Calculated properties

## lutetium fluoride(11-20) surface in P-3m1, No. 164, film thickness 7.7 Å
PBEsol results
calculated smallest direct gap: 6.199 eV

## chalcopyrite CuGaSe2 in I-42d, (110) surface, 8.0 Å film
HSE06 results
calculated smallest direct gap: 2.022 eV
measured: bulk CuGaSe2 (chalcopyrite, I-42d): band gap 1.7 eV (direct)

## HfPtS2Se2 in Pm, sheet, 1 layer
HSE06@PBE results
calculated smallest direct gap: 1.699 eV

## ordered In0.25Al0.75P(11-20) surface in P3m1, No. 156, film thickness 4.0 Å
PBE results
calculated smallest direct gap: 2.315 eV